DFT results

the reaction IrF6* + H* → IrF5* + HF* on Ir(111) was studied in rev-vdW-DF2 (remark: the saddle is only one stage's, and another may be higher; DFT didn't follow the whole path), where its Ir-F distance in the transition state (breaking bond) equals 2.13 Å, its F-H distance in the transition state (forming bond) equals 1.30 Å, its magnitude of the transition state's imaginary frequency (rigid slab) equals 833 cm-1, its net Bader charge on the adsorbate in the transition state equals -1.05 e and its zero-point correction to the forward barrier equals -0.08 eV.